We ran PBE+D3(BJ) on Ru2Cl3Br3 [Pm] (+0.5% biaxial strain in the (001) plane) and found that its longest distance from Ru to its first shell of neighbours is 2.498 Å and its strain normal to the (001) plane is -0.312 %.
When ordered KCl₀.₈I₀.₂ [R3̄m, rhombohedral] is calculated with DFT-PBEsol, the calculated smallest direct gap is 3.533 eV.